First-principles data

gaseous Mo(MeCp)⁻, septet, anion of: (methylcyclopentadienyl)molybdenum
functional: ωB97M-V//ωB97X-D3(BJ)
remark: the quintet is spin-contaminated, so the true gap may differ much
electronic energy of the quintet state with respect to the septet state: 0.43 eV

gaseous MnH, name: manganese monohydride
functional: r²SCAN-D4//ωB97X-D3(BJ)
remark: the quintet is spin-contaminated, so the true gap may differ much; a ground state's spin is unsure
electronic energy of the quintet state with respect to the septet state: 0.29 eV

gaseous MoBr⁻, septet, anion of: molybdenum monobromide
functional: ωB97M-V//ωB97X-D3(BJ)
remark: the quintet is spin-contaminated, so the true gap may differ much
electronic energy of the quintet state with respect to the septet state: 0.18 eV

gaseous Mo(PH3), name: (phosphine)molybdenum
functional: B2GP-PLYP-D3(BJ)//ωB97X-D3(BJ)
remark: the quintet is spin-contaminated, so the true gap may differ much; a species has a lower, rearranged form
electronic energy of the quintet state with respect to the septet state: 0.39 eV

gaseous CrCl⁻, septet, anion of: chromium monochloride
functional: ωB97M-V//ωB97X-D3(BJ)
remark: the quintet is spin-contaminated, so the true gap may differ much; a ground state's spin is unsure
electronic energy of the quintet state with respect to the septet state: 0.00 eV

gaseous Mo(PMe3), name: (trimethylphosphine)molybdenum
functional: ωB97M-V//ωB97X-D3(BJ)
remark: a ground state's spin is unsure
electronic energy of the quintet state with respect to the septet state: 0.07 eV

gaseous CoF4⁺, septet, cation of: cobalt tetrafluoride
functional: PBE0-D3(BJ)//ωB97X-D3(BJ)
remark: the quintet is spin-contaminated, so the true gap may differ much; a ground state's spin is unsure
electronic energy of the quintet state with respect to the septet state: 0.11 eV

gaseous Mo(EtCp)⁻, septet, anion of: (ethylcyclopentadienyl)molybdenum
functional: r²SCAN-D4//ωB97X-D3(BJ)
remark: the quintet is spin-contaminated, so the true gap may differ much
electronic energy of the quintet state with respect to the septet state: 0.69 eV

gaseous Mo(NH3), name: amminemolybdenum
functional: ωB97M-V//ωB97X-D3(BJ)
remark: a ground state's spin is unsure
electronic energy of the quintet state with respect to the septet state: 0.09 eV

gaseous Cr(acac)⁻, septet, anion of: (acetylacetonato)chromium
functional: B2GP-PLYP-D3(BJ)//ωB97X-D3(BJ)
remark: the quintet is spin-contaminated, so the true gap may differ much
electronic energy of the quintet state with respect to the septet state: 0.49 eV